Simulation summary

La$_{2}$NiPt$_{6}$Ge (space group C2/m) / DFT (r2SCAN) / La-site V$_{zz}$ -2.49 ×10²¹ V/m² / EFG asymmetry parameter η at the La site 0.81 / size of the La NMR quadrupolar coupling C$_{Q}$ 12.4 MHz / highest zero-field quadrupole resonance frequency of the La nuclei 2.47 MHz / Ni-site V$_{zz}$ -2.49 ×10²¹ V/m² / EFG asymmetry parameter η at the Ni site 0.59
Fe$_{3}$Cu (space group Cmmm) / DFT (r2SCAN) / Cu-site V$_{zz}$ 1.80 ×10²¹ V/m² / EFG asymmetry parameter η at the Cu site 0.19 / size of the Cu NMR quadrupolar coupling C$_{Q}$ 9.57 MHz / highest zero-field quadrupole resonance frequency of the Cu nuclei 4.81 MHz
RbPuSeS (space group R3m) / r2SCAN+rVV10 / Rb-site V$_{zz}$ -5.15 ×10²¹ V/m² / EFG asymmetry parameter η at the Rb site 0.04 / size of the Rb NMR quadrupolar coupling C$_{Q}$ 16.6 MHz / highest zero-field quadrupole resonance frequency of the Rb nuclei 8.32 MHz / Se-site V$_{zz}$ -1.99 ×10²¹ V/m² / EFG asymmetry parameter η at the Se site 0.76
LaPdBi (space group P6$_{3}$/mmc) / r2SCAN+rVV10 / La-site V$_{zz}$ 1.05 ×10²¹ V/m² / EFG asymmetry parameter η at the La site 0.00 / size of the La NMR quadrupolar coupling C$_{Q}$ 5.23 MHz / highest zero-field quadrupole resonance frequency of the La nuclei 1.12 MHz / Pd-site V$_{zz}$ 10.3 ×10²¹ V/m² / EFG asymmetry parameter η at the Pd site 0.00
Ti3Co4Cu (space group R-3m) / DFT (r2SCAN) / Cu-site V$_{zz}$ 1.64 ×10²¹ V/m² / EFG asymmetry parameter η at the Cu site 0.48 / size of the Cu NMR quadrupolar coupling C$_{Q}$ 8.74 MHz / highest zero-field quadrupole resonance frequency of the Cu nuclei 4.53 MHz
Ag$_{2}$GaSnSe$_{4}$ (space group I$\bar{4}$) / r2SCAN+rVV10 / Ga-site V$_{zz}$ 0.52 ×10²¹ V/m² / EFG asymmetry parameter η at the Ga site 0.00 / size of the Ga NMR quadrupolar coupling C$_{Q}$ 2.16 MHz / highest zero-field quadrupole resonance frequency of the Ga nuclei 1.08 MHz / Sn-site V$_{zz}$ -1.80 ×10²¹ V/m² / EFG asymmetry parameter η at the Sn site 0.00
BaBiAs (space group P2$_{1}$/m) / r2SCAN+rVV10 / Ba-site V$_{zz}$ 1.66 ×10²¹ V/m² / EFG asymmetry parameter η at the Ba site 0.73 / size of the Ba NMR quadrupolar coupling C$_{Q}$ 9.49 MHz / highest zero-field quadrupole resonance frequency of the Ba nuclei 5.14 MHz / Bi-site V$_{zz}$ -84.4 ×10²¹ V/m² / EFG asymmetry parameter η at the Bi site 0.05
GaV$_{2}$O$_{4}$ (space group I4$_{1}$/amd) / r2SCAN+U / Ga-site V$_{zz}$ -0.70 ×10²¹ V/m² / EFG asymmetry parameter η at the Ga site 0.02 / size of the Ga NMR quadrupolar coupling C$_{Q}$ 2.90 MHz / highest zero-field quadrupole resonance frequency of the Ga nuclei 1.45 MHz / V-site V$_{zz}$ -4.32 ×10²¹ V/m² / EFG asymmetry parameter η at the V site 0.59
LiBa$_{2}$CoH$_{6}$ (space group P$\bar{3}$m1) / DFT (r2SCAN) / H-site V$_{zz}$ 0.27 ×10²¹ V/m² / EFG asymmetry parameter η at the H site 0.28 / size of the H NMR quadrupolar coupling C$_{Q}$ 0.018 MHz / highest zero-field quadrupole resonance frequency of the H nuclei 0.015 MHz
BaAgP (space group P2$_{1}$3) / r2SCAN+rVV10 / P-site V$_{zz}$ -4.17 ×10²¹ V/m² / EFG asymmetry parameter η at the P site 0.00
Li6Mn5SbO12 (space group C2) / r2SCAN+U / Sb-site V$_{zz}$ 9.61 ×10²¹ V/m² / EFG asymmetry parameter η at the Sb site 0.18 / size of the Sb NMR quadrupolar coupling C$_{Q}$ 126 MHz / highest zero-field quadrupole resonance frequency of the Sb nuclei 37.6 MHz
γ-Ge$_{3}$N$_{4}$ (space group Fd$\bar{3}$m) / DFT (r2SCAN) / N-site V$_{zz}$ 4.20 ×10²¹ V/m² / EFG asymmetry parameter η at the N site 0.00 / size of the N NMR quadrupolar coupling C$_{Q}$ 2.08 MHz / highest zero-field quadrupole resonance frequency of the N nuclei 1.56 MHz
NbV$_{2}$Mo (space group Pmma) / DFT (r2SCAN) / Nb-site V$_{zz}$ 1.58 ×10²¹ V/m² / EFG asymmetry parameter η at the Nb site 0.55 / size of the Nb NMR quadrupolar coupling C$_{Q}$ 12.2 MHz / highest zero-field quadrupole resonance frequency of the Nb nuclei 1.99 MHz / Mo-site V$_{zz}$ 4.31 ×10²¹ V/m² / EFG asymmetry parameter η at the Mo site 0.86
PbMgBr$_{4}$ (space group P2/m) / r2SCAN+rVV10 / Pb-site V$_{zz}$ -8.23 ×10²¹ V/m² / EFG asymmetry parameter η at the Pb site 0.68 / Mg-site V$_{zz}$ 0.27 ×10²¹ V/m² / EFG asymmetry parameter η at the Mg site 0.31 / size of the Mg NMR quadrupolar coupling C$_{Q}$ 1.30 MHz / highest zero-field quadrupole resonance frequency of the Mg nuclei 0.382 MHz
LaAcPa2O8 (space group I-4m2) / DFT (r2SCAN) / La-site V$_{zz}$ 7.14 ×10²¹ V/m² / EFG asymmetry parameter η at the La site 0.00 / size of the La NMR quadrupolar coupling C$_{Q}$ 35.6 MHz / highest zero-field quadrupole resonance frequency of the La nuclei 7.62 MHz / Ac-site V$_{zz}$ 15.4 ×10²¹ V/m² / EFG asymmetry parameter η at the Ac site 0.00
Pd(SeO$_{3}$)$_{2}$ (space group P2$_{1}$/c) / DFT (r2SCAN) / Se-site V$_{zz}$ -34.2 ×10²¹ V/m² / EFG asymmetry parameter η at the Se site 0.07
Hf$_{2}$TiNiPd$_{3}$As$_{4}$ (space group Pm) / DFT (r2SCAN) / Ti-site V$_{zz}$ -2.46 ×10²¹ V/m² / EFG asymmetry parameter η at the Ti site 0.40 / size of the Ti NMR quadrupolar coupling C$_{Q}$ 14.7 MHz / highest zero-field quadrupole resonance frequency of the Ti nuclei 3.09 MHz / Ni-site V$_{zz}$ -1.94 ×10²¹ V/m² / EFG asymmetry parameter η at the Ni site 0.60
BaSrPdSi (space group R3m) / r2SCAN+rVV10 / Si-site V$_{zz}$ -0.63 ×10²¹ V/m² / EFG asymmetry parameter η at the Si site 0.00
pyrite-type NiSe2 (space group Pa-3) / DFT (r2SCAN) / Ni-site V$_{zz}$ -1.22 ×10²¹ V/m² / EFG asymmetry parameter η at the Ni site 0.34 / size of the Ni NMR quadrupolar coupling C$_{Q}$ 4.76 MHz / highest zero-field quadrupole resonance frequency of the Ni nuclei 2.42 MHz / Se-site V$_{zz}$ 41.4 ×10²¹ V/m² / EFG asymmetry parameter η at the Se site 0.13
CsScVI6 (space group P312) / r2SCAN+U+rVV10 / I-site V$_{zz}$ -20.6 ×10²¹ V/m² / EFG asymmetry parameter η at the I site 0.27 / size of the I NMR quadrupolar coupling C$_{Q}$ 343 MHz / highest zero-field quadrupole resonance frequency of the I nuclei 101 MHz
Tl$_{3}$SrNi$_{2}$F$_{9}$ (space group P$\bar{3}$m1) / r2SCAN+U / Sr-site V$_{zz}$ -6.26 ×10²¹ V/m² / EFG asymmetry parameter η at the Sr site 0.00 / size of the Sr NMR quadrupolar coupling C$_{Q}$ 46.2 MHz / highest zero-field quadrupole resonance frequency of the Sr nuclei 7.70 MHz / Ni-site V$_{zz}$ 0.16 ×10²¹ V/m² / EFG asymmetry parameter η at the Ni site 0.00
Sc$_{4}$InSiN$_{2}$ (space group P$\bar{6}$m2) / DFT (r2SCAN) / N-site V$_{zz}$ 0.27 ×10²¹ V/m² / EFG asymmetry parameter η at the N site 0.00 / size of the N NMR quadrupolar coupling C$_{Q}$ 0.134 MHz / highest zero-field quadrupole resonance frequency of the N nuclei 0.101 MHz
PbHg$_{2}$O$_{2}$(SO$_{4}$) (space group P$\bar{1}$) / DFT (r2SCAN) / Pb-site V$_{zz}$ 13.1 ×10²¹ V/m² / EFG asymmetry parameter η at the Pb site 0.46 / S-site V$_{zz}$ -0.73 ×10²¹ V/m² / EFG asymmetry parameter η at the S site 0.77 / size of the S NMR quadrupolar coupling C$_{Q}$ 1.22 MHz / highest zero-field quadrupole resonance frequency of the S nuclei 0.666 MHz
LaGaSb2 (space group C2221) / r2SCAN+rVV10 / La-site V$_{zz}$ -3.28 ×10²¹ V/m² / EFG asymmetry parameter η at the La site 0.83 / size of the La NMR quadrupolar coupling C$_{Q}$ 16.4 MHz / highest zero-field quadrupole resonance frequency of the La nuclei 3.24 MHz / Ga-site V$_{zz}$ -6.34 ×10²¹ V/m² / EFG asymmetry parameter η at the Ga site 0.26